DFT results

Task: estimate the AMSET without the carriers' screening of phonons (r²SCAN's bands fitted to HSE06's, with spin-orbit coupling) result for Ga4GeSb2Te [I-42m].
Answer: S (AMSET, n_e = 10¹⁹ cm⁻³, T = 900 K) -299 uV/K, inverse electron lifetime due to polar phonons in the impurity-free crystal at 900 K 21.9 per ps and ratio of the maximum n-type power factor along the best axis to the worst-axis power factor at the same carrier concentration (AMSET, 900 K) 1.5

Task: estimate the AMSET without the carriers' screening of phonons (r²SCAN's bands fitted to HSE06's, with spin-orbit coupling) result for MgHg3S4 [I-42m] (temperature: 900, bands: hse06, carriers: electrons, doping: 19).
Answer: S (AMSET, n_e = 10¹⁹ cm⁻³, T = 900 K) -209 uV/K, AMSET power factor at 900 K and optimal electron doping 3.1 μW/(cm K²), n-type PF_max at 900 K (AMSET, best axis) 3.2 μW/(cm K²), ratio of the maximum n-type power factor along the best axis to the worst-axis power factor at the same carrier concentration (AMSET, 900 K) 1.0 and peak n-type ZT at 900 K with an assumed lattice thermal conductivity 0.23